Calculated properties

Ba4Ga2O7 (P21/c), C_O, Wyck. 2a, frac. coords. 0 0 0, most defect-favoring growth limit; r2SCAN with HSE06 band edges; midgap formation energy 2.87 eV
Ba2YTaO6 (Fm-3m), K_Ba, in the growth environment that most promotes this defect; r2SCAN with HSE06 band edges (remark: The perfect crystal gains by a distortion that a defect or a carrier set off in another calculation, so it is probably unstable at 0 K, and these numbers are for the undistorted form); midgap formation energy -0.59 eV
La2SiO4Se (Pbcm), Tm_La, Wyckoff position 4c at (0.11, 0.25, 0), growth conditions giving the defect its lowest formation energy; r2SCAN with HSE06 band edges (remark: further charges may be stable); midgap formation energy 0.64 eV
Ga4SiO8 (C2/m), Ga_Si, in the growth environment that most promotes this defect; r2SCAN with HSE06 band edges (remark: further charges may be stable); midgap formation energy -0.38 eV
La5O2NS4 (C2/m), S_O, 4i, frac. coords. 0.5 0 0.09, growth conditions minimizing the defect's E_form; r2SCAN with HSE06 band edges (remark: further charges may be stable); midgap formation energy 1.01 eV
AgNb3O8 (Ibam), Nb on Ag's site, in equilibrium with the phases into which the crystal would decompose; r2SCAN with HSE06 band edges (remark: further charges may be stable); midgap formation energy 2.46 eV
Ba2ZnF6 (I4/mmm), O on F's site, site 4c at 0 0.5 0, in the growth that favours it most; r2SCAN with HSE06 band edges; midgap formation energy 0.93 eV
Ba3Sr3Sb2N2 (P63/mmc), interstitial H, in the growth that favours it most; r2SCAN+rVV10 with HSE06 band edges; midgap formation energy 0.17 eV
alpha-PbO2-type SnO2, Sb_Sn, in the growth environment that most promotes this defect; r2SCAN with HSE06 band edges (remark: further charges may be stable); midgap formation energy -1.48 eV
ScVO4 (Cmcm), Si_V, in the growth environment that most promotes this defect; r2SCAN with HSE06 band edges (remark: further charges may be stable); midgap formation energy 1.40 eV
YSnF7 (P21/c), Y_Sn, in the growth environment that most promotes this defect; r2SCAN with HSE06 band edges (remark: further charges may be stable); midgap formation energy 0.70 eV
LiTaO2 (P63/mmc), N_O, in the growth environment that most promotes this defect; r2SCAN with HSE06 band edges (remark: further charges may be stable); midgap formation energy 0.17 eV